Calculated properties

At the HISS level, nitrogen substituting for oxygen in amorphous Ga$_{2}$O$_{3}$ (at an O site originally bonded to Ga at 1.86 Å, Ga at 1.86 Å, Ga at 1.91 Å) (remark: a learned potential made the glass; not checked against measurements, and a related check on crystals missed; one site in one model) shows a reaction energy ΔE for V_O (charge 0) + ½N$_{2}$ → filled site (charge -1) with E$_{F}$ at the conduction band minimum (negative if favourable) of -1.62 eV and a reaction energy ΔE for V_O (charge +2) + ½N$_{2}$ → filled site (charge -1) with E$_{F}$ at the conduction band minimum (negative if favourable) of -5.25 eV. According to r2SCAN meta-GGA, the migration of a lattice Si atom into a neighboring V_Si site in TiSi$_{2}$ in Cmcm (2.51 Å jump with fractional vector 0.5, 0, 0.5, from the 4c Si site whose nearest neighbor is Si at 2.51 Å to an equivalent one) (remark: not checked against measurements) has a forward hop barrier of 0.63 eV. According to harmonic transition-state theory on r2SCAN+rVV10//rev-vdW-DF2, the reaction Rh(EtCp)(chd)* → Rh(cyclo[C(CHCH3)CHCHCHCH])(chd)* + H* on Rh(111) precovered with 10.2 H per nm² (1.57 nm² cell, chd: 1,3-cyclohexadiene) (remark: the same calculation in rev-vdW-DF2 missed its lab check on clean surfaces' barriers; the slab's lower magnetic state isn't used; may be too fast, as any rise to the separated fragments isn't counted) has a log10 of the forward rate constant in s⁻¹ at 200 °C of 11.9, a log10 of the forward rate constant in s⁻¹ at 300 °C of 12.0 and a log10 of the forward rate constant in s⁻¹ at 400 °C of 12.1. At the harmonic transition-state theory on RPBE//rev-vdW-DF2 level, the reaction Ru(chd)* → Ru(cyclo[CH2CHCHCHCHCH])* + H* on Ru/Si-terminated CsCl-type RuSi(110) (chd: 1,3-cyclohexadiene) (remark: the barrier may be too low, as DFT didn't follow the whole path) shows a log10 of the forward rate constant in s⁻¹ at 200 °C of 9.2, a log10 of the forward rate constant in s⁻¹ at 300 °C of 9.9, a log10 of the forward rate constant in s⁻¹ at 400 °C of 10.4 and a common logarithm of the rate constant of the back reaction in s⁻¹ per site, at 300 °C and unit coverages of 10.1. According to rev-vdW-DF2, the molybdenum (111) surface with adsorbed NO (1.2 nm² cell) (remark: the surface itself rearranges; at best metastable in rev-vdW-DF2) has an average chemisorption or physisorption energy per adsorbate at 11.6 per nm², negative if bound of -2.96 eV and an average chemisorption or physisorption energy per adsorbate at 15.0 per nm², negative if bound of -2.69 eV. At the ωB97M-V//ωB97X-D3(BJ) level, the unimolecular decomposition of SiF$_{2}$(NiPr$_{2}$)(g) to SiF(NiPr$_{2}$)(g) and F(g) (remark: not checked against measurements) shows a bond strength (BDE, 0 K) of 4.35 eV. According to optB88-vdW//rev-vdW-DF2, an overlayer of O atoms on the mixed Ni/Si termination of NiSi(010) (axes chosen so that b < a < c) (1.16 nm² cell) (remark: not checked against measurements) has a mean energy of formation per adsorbate from O$_{2}$(g) at 0.9 per nm² of -3.74 eV and a mean energy of formation per adsorbate from O$_{2}$(g) at 3.5 per nm² of -3.75 eV. According to PBEsol on HSE06 geometries, the vacancy-oxygen pair (V$_\text{C}$–O$_\text{C}$) in 4H-SiC in P6$_{3}$mc (4H polytype, charge -1, spin 1/2, on the hexagonal site of C and the quasi-cubic site of C, about Cs symmetry, nucleus: Si with 4 C at 1.88 to 1.92 Å, 4.15 Å from the atom with the most spin) has a spin density integrated over the atom's Voronoi cell of 0.007 electrons.